Q: What does r2SCAN+rVV10 shifted to the HSE06 gap give for TlBr3 (R-3)?
A: The static refractive index n(0) is 2.25, the ε∞ is 5.06, the refractive index at a wavelength of 589 nm is 2.47, the birefringence in the long-wavelength limit is 0.004, the Δn(589 nm) is 0.037 and the direct-transition absorption onset at α = 1 × 10⁴ cm⁻¹ is 2.56 eV.

Task: estimate the HSE result for SrPbSiS4 (P21/m).
Answer: calculated electronic band gap 3.06 eV

Task: estimate the r2SCAN+rVV10 shifted to the HSE06 gap result for Rb2ZnP2Se6 (No. 2).
Answer: static refractive index n(0) 2.31, ε∞ 5.33, refractive index at a wavelength of 589 nm 2.46, birefringence in the long-wavelength limit 0.202, Δn(589 nm) 0.235 and Abbe's number 11

Task: estimate the r2SCAN+rVV10 result for Rb2MgSiS4 (No. 70).
Answer: magnitude of CQ(Mg) 4.59 MHz, highest nuclear quadrupole resonance frequency of magnesium 1.33 MHz, electric field gradient Vzz at Si 0.23 ×10²¹ V/m², asymmetry parameter of the electric field gradient at Si 0.63, electric field gradient Vzz at S 10.5 ×10²¹ V/m² and asymmetry parameter of the electric field gradient at S 0.20

Task: estimate the r2SCAN+rVV10 result for C10H10ClN3O2S (Cc).
Answer: distance to the convex hull 308 meV per atom, crystal binding energy relative to isolated atoms 4.77 eV per atom and density ρ 1.61 g/cm3

Q: What does r2SCAN+U give for Cr2Te4O11 (No. 14)?
A: The effective mass of electrons is 7.20 m_0.

Task: estimate the r²SCAN result for Nd2(CO3)3 (I213) (remark: 4f levels left out).
Answer: distance to the convex hull 0.0 meV per atom and density ρ 3.76 g/cm3

Q: What does r²SCAN give for ZrCu2 (I4/mmm)?
A: The 4d-projected electron count per Zr site in the occupied bands is 3.3, the centroid of the occupied Zr 4d PDOS (EF = 0) is -2.42 eV, the 3d-projected electron count per Cu site in the occupied bands is 9.7 and the centroid of the occupied Cu 3d PDOS (EF = 0) is -3.60 eV.